bare Si(100) with asymmetric dimers in a p(2×2) arrangement, reaction Hf(NEtMe)4 → Hf(NEtMe)3* + NEtMe* (dissociative adsorption), surface supercell of 1.18 nm² by rev-vdW-DF2//r2SCAN+rVV10 (remark: not checked against measurements) -> adsorption energy before reaction (negative if bound) -3.75 eV, reaction energy at the most stable site found, from separated reactants to product -3.73 eV
hydroxylated (0001) surface of α-quartz SiO$_{2}$ with 9.7 geminal Si-OH groups per nm², etch step (*O)2SiF(OH) + HF(g) → (*O)2SiF2 + H2O(g) (HF replacing OH), in-plane cell area of 1.44 nm² by HSE06-D3(BJ)//r2SCAN+rVV10 (remark: not checked against measurements) -> reactant adsorption energy (negative if bound) -0.53 eV, overall reaction energy (isolated reactants to isolated products) 0.12 eV, reaction energy ΔE$_{r}$ (free reactants to adsorbed products, desorption excluded) -0.12 eV, energy required to desorb the volatile reaction product 0.24 eV